DFT results

When the point defect Te_{As} in orthorhombic Cs₂GeAs₂ (Ibam, No. 72) (1 in 12) is calculated with PBEsol, the net spin moment of the cell is 1 μB and the largest spin moment on one atom is 0.086 μB. We ran WC on the point defect Cl_{O} (next to 1 Ru) in 6H-perovskite Ru₂CaBa₃O₉ (1 in 18) (remark: not the ground state) and found that its net spin moment of the cell is 7 μB and its largest spin moment on one atom is 1.145 μB. When the point defect Ag_{Bi} in hexagonal Bi₂Si₃O₉ (P6₃/m, No. 176) (1 in 4) is calculated with rev-vdW-DF2, the net spin moment of the cell is 1.999 μB and the largest spin moment on one atom is 0.639 μB. When the point defect S_{I} in trigonal FeSrO₆I (P312, No. 149) (1 in 6) is calculated with PBEsol (remark: not the ground state), the net spin moment of the cell is 25 μB and the largest spin moment on one atom is 3.859 μB. When the point defect Zn_{Ni} in hexagonal perovskite barium nickel trioxide (1 in 6) is calculated with r2SCAN, the net spin moment of the cell is 2 μB and the largest spin moment on one atom is 0.268 μB. When the point defect Sb_{Si} in wurtz-stannite Cu₂MgSiS₄ (1 in 4) is calculated with PBEsol, the net spin moment of the cell is 0.962 μB and the largest spin moment on one atom is 0.135 μB. We ran r2SCAN on the point defect Ni_{Si} in tetragonal tribarium silicate (I4/mcm, No. 140) (1 in 4) and found that its net spin moment of the cell is 4 μB and its largest spin moment on one atom is 1.986 μB. We ran r2SCAN+D3(BJ) on Hf substituting for Cd in chalcopyrite CdSiAs2 (I-42d) (1 in 10) and found that its net spin moment of the cell is 1.999 μB and its largest spin moment on one atom is 0.700 μB. We ran r2SCAN+rVV10 on the point defect Mnᵢ⁰ in orthorhombic manganese(II) tungstate (Cmcm, No. 63) (36-atom cell) (remark: not the ground state) and found that its net spin moment of the cell is 33 μB and its largest spin moment on one atom is 4.337 μB. When the point defect Ag_{Co}⁰ in cubic AgCoMo₆ (Pm3̄, No. 200) (32-atom cell) is calculated with r2SCAN (remark: doubtful), the net spin moment of the cell is 6.96 μB and the largest spin moment on one atom is 1.678 μB. We ran PBEsol on the point defect Oᵢ⁰ in tetragonal cadmium iron oxide (I4₁/amd, No. 141) (28-atom cell) (remark: doubtful) and found that its net spin moment of the cell is 0.442 μB and its largest spin moment on one atom is 3.638 μB. We ran r2SCAN+D4 on the point defect As_{Se} in hexagonal SbSeCl (P6₃mc, No. 186) (1 in 18) (remark: doubtful: the moment doesn't fit the electron count, so bands are partly filled on this k-mesh) and found that its net spin moment of the cell is 0.750 μB and its largest spin moment on one atom is 0.128 μB. When Cd substituting for Cu in CsK4CuO2Se (P4/mmm) (1 in 4) is calculated with r2SCAN, the net spin moment of the cell is 1 μB and the largest spin moment on one atom is 0.094 μB. When the point defect Sn_{As} in scheelite-type lanthanum orthoarsenate (1 in 4) is calculated with BLYP, the net spin moment of the cell is 1 μB and the largest spin moment on one atom is 0.130 μB. We ran PBEsol on Y substituting for Cd in Cu2CdSiS4 (Pmn21) (1 in 4) (remark: doubtful: the moment doesn't fit the electron count, so bands are partly filled on this k-mesh) and found that its net spin moment of the cell is 0.778 μB and its largest spin moment on one atom is 0.170 μB. We ran HSE03 on the point defect Ga_{Cd} (site 3 of 3) in monoclinic Zn₂Cd₃Te₅ (Cm, No. 8) (1 in 9) (remark: doubtful) and found that its net spin moment of the cell is 0.500 μB and its largest spin moment on one atom is 0.113 μB. When the point defect Co_{Fe} in rhombohedral iron sesquioxide (R3̄c, No. 167) (1 in 16) is calculated with HSE06, the net spin moment of the cell is 47 μB and the largest spin moment on one atom is 4.129 μB. When a neutral Cu vacancy in Li3CuCl4 (R3m) (32-atom cell) is calculated with MS-B86bl, the net spin moment of the cell is 1 μB and the largest spin moment on one atom is 0.257 μB. When a vanadium substitutional on Hf in rhombohedral strontium hafnium oxide (R3̄c, No. 167) (1 in 6) is calculated with r2SCAN+D3(BJ), the net spin moment of the cell is 1 μB and the largest spin moment on one atom is 0.855 μB. We ran HSE06 on the point defect K_{Ba} in cubic IrNbBa₂O₆ (Fm3̄m, No. 225) (1 in 8) (remark: doubtful) and found that its net spin moment of the cell is 1 μB. When Ge substituting for Si in Sr3Fe3Si2NbO14 (P321) (1 in 6) is calculated with r2SCAN+rVV10 (remark: not the ground state), the net spin moment of the cell is 45 μB and the largest spin moment on one atom is 3.892 μB. We ran PBEsol on the point defect Se_{O} (next to 2 Ge) in orthorhombic MnGdGe₂O₇ (Cmme, No. 67) (1 in 28) and found that its net spin moment of the cell is 44 μB and its largest spin moment on one atom is 6.869 μB. When a vanadium substitutional on Zn in 2H-zinc(II) sulfide (1 in 24) is calculated with LDA, the net spin moment of the cell is 3 μB and the largest spin moment on one atom is 2.655 μB. When the point defect Ge_{Al} (site 2 of 2) in rhombohedral GaAl₂ScO₆ (R3, No. 146) (1 in 8) is calculated with PBEsol, the net spin moment of the cell is 0.924 μB and the largest spin moment on one atom is 0.292 μB. When the point defect Bi_{Sn} (site 1 of 2) in rhombohedral Sn₂LiNaBr₆ (R3, No. 146) (1 in 6) is calculated with r2SCAN, the net spin moment of the cell is 1 μB and the largest spin moment on one atom is 0.414 μB. When the point defect Zn_{Si} in zircon-type hafnium orthosilicate (1 in 8) is calculated with PBEsol, the net spin moment of the cell is 2 μB and the largest spin moment on one atom is 0.295 μB. We ran PBEsol on Pd substituting for Cu in MgCu2SiSe4 (Pmn21) (1 in 8) and found that its net spin moment of the cell is 0.923 μB and its largest spin moment on one atom is 0.290 μB. We ran r2SCAN+rVV10 on the point defect v_{F}⁰ (site 2 of 2) in triclinic PdO₂F₂ (P1̄, No. 2) (30-atom cell) and found that its net spin moment of the cell is 1 μB and its largest spin moment on one atom is 0.164 μB. When the point defect Mn_{At}⁰ in monoclinic MnAt₂ (C2/m, No. 12) (36-atom cell) is calculated with r2SCAN+rVV10, the net spin moment of the cell is 4 μB and the largest spin moment on one atom is 4.643 μB. We ran r2SCAN+D3(BJ)-ATM on the point defect Nᵢ⁰ in orthorhombic Hf₃N₂O₃ (Cmc2₁, No. 36) (32-atom cell) and found that its net spin moment of the cell is 1 μB and its largest spin moment on one atom is 0.224 μB. We ran PBEsol on the point defect F_{O} (4-fold site) in orthorhombic gadolinium orthochromite (Pnma, No. 62) (1 in 24) (remark: not the ground state) and found that its net spin moment of the cell is 79 μB and its largest spin moment on one atom is 6.843 μB. When the point defect Nb_{Hf} (site 2 of 3) in a sheet of TiHf₃S₄Se₄ (1 in 9) is calculated with PBEsol (remark: doubtful), the net spin moment of the cell is 0.500 μB and the largest spin moment on one atom is 0.163 μB.